[ωB97M-V//ωB97X-D3(BJ)] gas-phase DEA reaction RhCl3 + e⁻ → RhCl2 + Cl⁻ (remark: not checked against measurements; a ground state's spin is unsure): thermochemical threshold energy at 0 K = -1.65 eV
[harmonic transition-state theory on optB88-vdW//rev-vdW-DF2] the reaction CNH2* → NH2* + C* on Ru(10-11) (remark: the same calculation in rev-vdW-DF2 missed its lab check on barriers): log10 of the forward rate constant in s⁻¹ (200 °C) = 2.1, log10 of the forward rate constant in s⁻¹ (300 °C) = 4.1, log10 of the forward rate constant in s⁻¹ (400 °C) = 5.6, log10 of the backward rate constant in s⁻¹ (300 °C, per site at unit coverages) = -2.4
[harmonic free energies on optB88-vdW//rev-vdW-DF2] an adlayer of NO on Ni/Si-terminated NiSi(010) (axes b < a < c), 1.16 nm² cell (remark: not checked against measurements; rough, and ignores reactions): equilibrium coverage (300 °C, under 10 Pa of NO) = 5.2 per nm², equilibrium coverage (400 °C, under 10 Pa of NO) = 4.3 per nm²
[rev-vdW-DF2] breakup of surface-bound Mo(C6H6) into surface-bound Mo and C6H6 fragments on (110)-oriented molybdenum predosed with oxygen to a surface density of 10.7 atoms/nm², simulation cell of 1.12 nm² in the surface plane (remark: this method puts whole depositions too far uphill; the layer rearranges into a higher form than its reference, and a lower one may exist; the layer has a lower arrangement that the search missed): reaction energy (each species adsorbed separately) = 0.84 eV
[r²SCAN on r²SCAN+rVV10 geometries] bare non-crystalline InGaZnO4, surface O atom (bonded to Ga, Zn and In, and to Hf of the adsorbate; 1.7 Å below the adsorbate-free surface's top heavy atom) beside intact adsorbed HfCl4, θ = 0.86 nm⁻² (remark: one small patch, and a learned potential made the glass): Bader charge of O (ground state) = -1.32 e, Bader charge of O (with the core hole, counting its charge) = -0.83 e
[LDA on r²SCAN+rVV10 geometries] ferroelectric orthorhombic (Pca2_1) ZrO2(111) sandwiched between short-circuited Cu(111) electrodes, 6-cation-layer monodomain film, abrupt interfaces, face-centered cubic copper strained to match, cubic fluorite as the polarization reference (remark: not checked against measurements; the electrode is strained by up to 5.3%): out-of-plane electric field in the film (negative if it opposes the polarization) = -1.0 MV/cm
[optB88-vdW//rev-vdW-DF2] α-WC (remark: not checked against measurements): formation energy = -0.19 eV/atom; vs measured: formation enthalpy = -38 kJ/mol (298 K)
[rev-vdW-DF2//r²SCAN+rVV10] bare W(110), reaction HfCp(NMe2)3 → C11H22HfN3* + H* (by C-H scission; HfCp(NMe2)3 = (cyclopentadienyl)tris(dimethylamido)hafnium) at a full inhibitor layer of butanethiol (bound by BuSH → C4H9* + S* + ½ H2; 2.7 per nm²), less one molecule per cell,, 1.48 nm² cell (remark: not checked against measurements; an unconfirmed saddle): transition-state energy (relative to the separated reactants) = -0.76 eV, activation barrier (from the adsorbed state) = 0.36 eV, shift of the transition-state energy by the inhibitor (inhibited less uninhibited surface, each at its best site) = 1.91 eV
[RPBE//rev-vdW-DF2] TaI4 adsorbed on Si-terminated TaSi2(10-12) (remark: the same calculation in rev-vdW-DF2 missed its lab check): adsorption energy (negative if bound) = -1.95 eV, formation energy (against Ta(s), HI(g) and H2(g)) = -4.12 eV
[transition-state theory on optB88-vdW//r²SCAN+rVV10] amorphous SiO2 surface with an OH density of 4.1 nm⁻², reaction [C2H3O2]* + AlMe2(OiPr) → Me* + [C2H3O2]AlMe(OiPr) (AlMe2(OiPr) = isopropoxodimethylaluminium) at a full inhibitor layer of acetic acid (bound by AcOH + OH* → C2H3O2* + H2O; 3.4 per nm²), surface cell area 1.45 nm², p = 10 Pa (remark: not checked against measurements; an unconfirmed saddle; one patch of a glass that a learned potential made; the slab has a lower form; with estimated vibrations): log10 of the rate constant of the reaction from the adsorbed state in s⁻¹ (250 °C) = -3.1
[rev-vdW-DF2] the reaction Rh(C2H4)2(acac)(g) + 5/2 H2(g) → Rh(s) + 2 C2H4(g) + 2 CO(g) + 3 CH4(g), acac: acetylacetonate (remark: this method missed its lab check, putting depositions too far uphill): electronic reaction energy = 0.12 eV, reaction free energy with each gas at 1 bar (200 °C) = -2.62 eV, reaction free energy with each gas at 1 bar (300 °C) = -3.20 eV, reaction free energy with each gas at 1 bar (400 °C) = -3.75 eV
[transition-state theory on HSE06-D3(BJ)//r²SCAN+rVV10] amorphous TiO2 surface with an OH density of 4.1 nm⁻², reaction O-[C5H13O2Si]* + MoCl5 → O-MoCl4* + [C5H13O2Si]Cl* at a full inhibitor layer of trimethoxy(propyl)silane (bound by Si(nPr)(OMe)3 + H* → SiC5H13O2* + CH4O; 2.0 per nm²), less one molecule per cell,, surface cell area 1.46 nm², p = 10 Pa (remark: not checked against measurements; from a constrained structure, not a true saddle; one patch of a glass that a learned potential made; the product can fall back, so it assumes a further step that takes 1 s; the true top may be higher; with estimated vibrations): log10 of the net rate per site in s⁻¹, ignoring competing reactions (250 °C) = -1.0, log10 of the net rate per site in s⁻¹, ignoring competing reactions (400 °C) = -2.6, log10 of the net rate per site in s⁻¹, ignoring competing reactions (550 °C) = -4.6
[ωB97M-V/C-PCM//B3LYP-D4] aqueous oxidation of the Si-Si bond of SiH3-SiH3 (a cluster model of silicon) by H2O2, 3 additional explicit water molecules, 1 M etchant, stepwise oxidation, alternative to the lowest pathway found (remark: this method missed its lab check): Gibbs energy barrier at 25 °C (largest rise from the reactants or any minimum reached first) = 146.2 kJ/mol
[r²SCAN+rVV10] initially bare Cu(110), after adsorbing 2.8 O per nm², 0.72 nm² cell (remark: a rebuilt layer, which a real surface needn't reach; from a provisional projection): mean O-Cu ICOHP (added O bonded to 4 Cu) = -2.33 eV, mean O-Cu bond order ICOBI (added O bonded to 4 Cu) = 0.28
[CCSD(T) with measured sublimation enthalpies] the reaction Ir(MeCp)(cod)(g) + 28 HCOOH(g) → Ir(s) + 42 CO(g) + 47/2 H2(g) + 14 H2O(g), cod: 1,5-cyclooctadiene: reaction enthalpy at 298 K = 23.69 eV
[PBE0-D3(BJ)] gas-phase reaction GeH3(NiPr2) → GeH4 + iPrN=CMe2: magnitude of the transition state's imaginary frequency = 1080 cm-1, C-H distance in the transition state (breaking bond) = 1.443 Å, Ge-N distance in the transition state (breaking bond) = 2.202 Å, Ge-H distance in the transition state (forming bond) = 1.726 Å
[ωB97M-V/SMD//B3LYP-D4] the aqueous cleavage of the Ge-N bond of Ge(OH)3-NH2 (a cluster model of the oxidised surface of a nitride of Ge) by HF2⁻, 3 further explicit waters, etchant at 1 mol/L, associative path (remark: this method missed its lab check): gas-phase electronic part of the Gibbs energy barrier at 25 °C = 9.2 kJ/mol, continuum solvation part of the Gibbs energy barrier at 25 °C = -63.1 kJ/mol, zero-point part of the Gibbs energy barrier at 25 °C = 23.5 kJ/mol, thermal enthalpy part of the Gibbs energy barrier at 25 °C = -5.0 kJ/mol, entropic (-TΔS) part of the Gibbs energy barrier at 25 °C = 62.6 kJ/mol
[DFT-HSE06] O_i defect in amorphous In-Ga-Zn oxide, cation ratio In:Ga:Zn = 1:3:6, at a site where it rests at charge 0 as a peroxide ion, with O bonded to Ga at 2.25 Å, In at 2.27 Å, and O bonded to Ga at 1.92 Å, Zn at 2.03 Å, Zn at 2.27 Å (remark: a learned potential made the glass; not checked against measurements, and a related check on crystals missed; the RPA puts such levels lower in energy; one site in one model): transition level below conduction band (0/-2) = 0.93 eV
[HSE06+rVV10 on r²SCAN+rVV10 geometries] lone Fe atom on a substrate-free pristine GaSe single layer, relaxed adsorbed position, 64 atoms per periodic cell of the sheet: highest filled level relative to the vacuum (on the atom's side) = -4.06 eV, lowest empty level relative to the vacuum (on the atom's side) = -3.37 eV
[r²SCAN-D4//PBE0-D3(BJ)] gaseous RuCl3: energy of the sextet relative to the quartet = 30.5 kJ/mol, energy of the doublet relative to the quartet = 49.8 kJ/mol
[B2GP-PLYP-D3(BJ)//ωB97X-D3(BJ)] the gas-phase dissociative ionization e⁻ + GeCp(OH) → Ge(OH)⁺ + Cp + 2 e⁻ (remark: not checked against measurements): thermochemical threshold energy at 0 K = 9.74 eV
[optB88-vdW//rev-vdW-DF2] the reaction Si3H8* → SiH3SiHSiH3* + H* on Ru/Si-terminated CsCl-type RuSi(110) (remark: the same calculation in rev-vdW-DF2 missed its lab check; the surface itself rearranges; it probably has a faster way to split): energy of the transition state relative to the gas-phase reactant = -2.88 eV
[ωB97M-V//ωB97X-D3(BJ)] gaseous GaH2(NHMe2), name: (dimethylamine)dihydridogallium (remark: not checked against measurements): adiabatic ionization energy = 5.34 eV
[PBEsol ΔSCF on r²SCAN+rVV10 geometries] amorphous Si3N4 surface with 4.3 NH2 and 4.3 NH groups per nm², C atom (bonded to 2 H, N and C) of intact adsorbed BuNH2, θ = 0.86 nm⁻² (remark: not checked against measurements; one small patch, and a learned potential made the glass; the surface is metastable, as it has a lower form; a bond of the surface opens): core-level C 1s binding-energy shift (relative to C bonded to 2 H, N and C in gaseous BuNH2) = -0.35 eV
[DFT-HSE06] wurtzite GaN co-doped with Mg (16.7% of cation sites) and Si (16.7% of cation sites), 0 GPa, Ga32Mg8Si8N48 quasirandom supercell, single configuration (remark: not checked against measurements): lattice constant a = 3.171 Å, lattice constant c = 5.127 Å
[B2GP-PLYP-D3(BJ)//ωB97X-D3(BJ)] gas-phase dissociative electron attachment e⁻ + W(SiMe3)F5 → WF5⁻ + SiMe3 (remark: not checked against measurements): thermochemical threshold energy at 0 K = -0.21 eV
[binary-encounter-Bethe (BEB) theory on Hartree-Fock orbitals with an ωB97M-V threshold] gaseous GeF2Br, name: bromodifluorogermyl radical (remark: not checked against measurements): peak total electron-impact ionization cross section = 7.92 Å², electron energy at the peak of the ionization cross section = 82 eV
[rev-vdW-DF2//r²SCAN+rVV10] amorphous WO3 surface bearing 4.1 OH groups per square nanometer, a model of the native oxide on W metal, reaction O-H* + Hf(MeCp)2Me2 → O-Hf(MeCp)2Me* + CH4 (Hf(MeCp)2Me2 = dimethylbis(methylcyclopentadienyl)hafnium), lateral cell area: 1.46 nm² (remark: not checked against measurements; one patch of a glass that a learned potential made): reaction energy (from the separated reactants to the adsorbed products) = -2.73 eV, reaction energy (from the separated reactants to the separated products) = -2.58 eV, desorption energy of the gaseous product = 0.15 eV
[r²SCAN-D4//ωB97X-D3(BJ)] gas-phase electron-impact dissociative ionization e + ZrF(OH)3 → ZrF(OH)2⁺ + OH + 2e (remark: not checked against measurements): thermochemical threshold energy at 0 K = 12.08 eV
[ωB97X-D3(BJ)] gaseous GaBr2, name: gallium dibromide: Ga-Br distance (center to ligand) = 2.298 Å, Br-Ga-Br angle = 119 degrees
[HSE06 on r²SCAN geometries] amorphous Ga-Zn oxide (Ga:Zn = 1:5), O atom (bonded to 1 Ga and 3 Zn at 1.83 to 2.30 Å), defect-free, quenched sample 1 (remark: such values missed their lab check; a learned potential made the glass): quadrupole coupling C_Q of ¹⁷O = 2.62 MHz
[ωB97M-V without VV10//ωB97X-D3(BJ)] gaseous Nb(OEt), name: ethoxoniobium: dipole moment = 0.82 D